ωB97M-V//ωB97X-D3(BJ) gives the gas-phase dissociative electron attachment e⁻ + WCl5(OiPr) → WCl5 + OiPr⁻ (remark: not checked against measurements) a thermochemical threshold energy at 0 K of 1.01 eV.

PBE0-D3(BJ)//ωB97X-D3(BJ) predicts that the gas-phase dissociative ionization e⁻ + ZrCl3(dmp) → ZrCl2(dmp)⁺ + Cl + 2 e⁻ (dmp: 3-dimethylaminopropyl) (remark: not checked against measurements) has a thermochemical threshold energy at 0 K of 10.43 eV.

ωB97M-V//ωB97X-D3(BJ) predicts that gas-phase Co(CO)(NO)⁺ production via e⁻ + Co(CO)(NO)(PF<sub>3</sub>) → Co(CO)(NO)⁺ + PF<sub>3</sub> + 2e⁻ (remark: not checked against measurements; spin-contaminated) has a thermochemical threshold energy at 0 K of 8.33 eV.

B2GP-PLYP-D3(BJ)//ωB97X-D3(BJ) predicts that the gas-phase dissociative ionization e⁻ + RhCp(PMe3) → Rh(PMe3)⁺ + Cp + 2 e⁻ (remark: not checked against measurements; a ground state's spin is unsure) has a thermochemical threshold energy at 0 K of 9.22 eV.

r2SCAN-D4//ωB97X-D3(BJ) predicts that the gas-phase dissociative ionization e⁻ + Si(allyl)F3 → SiF3⁺ + allyl + 2 e⁻ (remark: not checked against measurements) has a thermochemical threshold energy at 0 K of 12.47 eV.

B2GP-PLYP-D3(BJ)//ωB97X-D3(BJ) predicts that the gas-phase dissociative ionization e⁻ + MoCl4(OEt) → MoCl4⁺ + OEt + 2 e⁻ (remark: not checked against measurements; a structure keeps a stray imaginary mode) has a thermochemical threshold energy at 0 K of 11.17 eV.

PBE0-D3(BJ)//ωB97X-D3(BJ) gives the gas-phase dissociative electron attachment e⁻ + Ta(OH)4 → Ta(OH)3⁻ + OH (remark: not checked against measurements) a thermochemical threshold energy at 0 K of 4.43 eV.

PBE0-D3(BJ)//ωB97X-D3(BJ) gives the gas-phase dissociative electron attachment e⁻ + Te(iPr)Cl → TeCl + iPr⁻ (remark: not checked against measurements) a thermochemical threshold energy at 0 K of 2.46 eV.